## SiO2/4H-SiC(1-100), interstitial H (charge 0; spin moment 1 μB; 0.1 Å into the 4H-SiC from the interface; nearest its centre are H at 0.0 Å, C at 1.1 Å and O at 2.3 Å) in a stack
PBEsol on HSE06 geometries results
remark: atoms' shifts narrowly missed their lab check; one small model of the interface
initial-state C 1s BE with the defect minus that without it, for one atom 1.1 Å from the defect center: -0.42 eV
initial-state O 1s BE with the defect minus that without it, for one atom 2.3 Å from the defect center: 0.14 eV
defect-induced Si 2p BE shift without final-state effects (one atom 2.4 Å from the defect center, lower signed value of the 2 site types there): -0.34 eV
mean initial-state Si 2p core-level shift (CLS) in binding energy due to the defect for 2 atoms at 2.4 Å from its centre (higher in value of 2 inequivalent sets there): -0.05 eV
initial-state contribution to the defect-induced O 1s binding-energy shift ΔE_B, averaged over 2 atoms at a distance of 2.6 Å from the defect center: -0.01 eV
initial-state Si 2p BE with the defect minus that without it, for one atom 2.8 Å from the defect center: -0.08 eV